{"compound": "ordered TaSn0.5Si0.5C2", "space_group": "P3m1", "system": "SL with (m, n) = (2, 2)", "method": "DFT-PBEsol", "mean atomic volume [Å³ per atom]": 13.6}
{"compound": "Ni3SeS", "space_group": "R3", "system": "1 + 1 superlattice", "method": "DFT (LDA)", "mean atomic volume [Å³ per atom]": 13.2}
{"compound": "HfZrN", "space_group": "Cmmm", "system": "1 + 1 superlattice", "method": "SevenNet-l3i5 (machine-learned potential)", "mean atomic volume [Å³ per atom]": 16.0}
{"compound": "C4HfY", "space_group": "Pmmm", "method": "SevenNet-0 (machine-learned potential)", "mean atomic volume [Å³ per atom]": 10.3}
{"compound": "AgInNi2", "space_group": "P4/mmm", "method": "MACE-MPA-0 (machine-learned potential)", "mean atomic volume [Å³ per atom]": 14.8}
{"compound": "ordered Cd0.5Zn0.5Se0.5S0.5", "space_group": "Pmm2", "system": "SL with (m, n) = (1, 1)", "method": "revPBE", "mean atomic volume [Å³ per atom]": 25.3}
{"compound": "ordered Ba0.5Sr0.5CaNCl", "space_group": "R3m", "system": "SL with (m, n) = (1, 1)", "method": "PET-MAD-S 1.6+D3(BJ) (machine-learned potential)", "mean atomic volume [Å³ per atom]": 21.6}
{"compound": "CdPb3S4", "space_group": "R-3m", "method": "PET-OMat-S (machine-learned potential)", "mean atomic volume [Å³ per atom]": 25.4}
{"compound": "ZnCdTe2", "space_group": "P3m1", "system": "2 + 2 superlattice", "method": "Stillinger-Weber (force field)", "mean atomic volume [Å³ per atom]": 31.0}
{"compound": "ordered W0.5Mo0.5PAs", "space_group": "Cm", "method": "DFT-r2SCAN", "mean atomic volume [Å³ per atom]": 15.9}
{"compound": "Sc2InN3", "space_group": "P3m1", "method": "DFT-PBE", "mean atomic volume [Å³ per atom]": 15.2}
{"compound": "ordered In0.25Ga0.25Al0.5N", "space_group": "P3m1", "system": "SL with (m, n) = (3, 3)", "method": "PET-OMAD-S+D3(BJ) (machine-learned potential)", "mean atomic volume [Å³ per atom]": 11.7}